Calculated properties

compound; system; method; remark; abs. excess shear stress (per face, along the 5.04 Å cell axis) [N/m]
a free-standing (001) film of 6 cation layers cut from polar orthorhombic (Pca21) Hf0.5Zr0.5O2; polar axis c, Hf and Zr in alternate planes, with 4 H2O taken up on each face per 26 Å² cell, faces named by its polarization as cut; r²SCAN+rVV10; "not checked against measurements; the film left that phase as it relaxed, and what it became depends on the search"; 0.20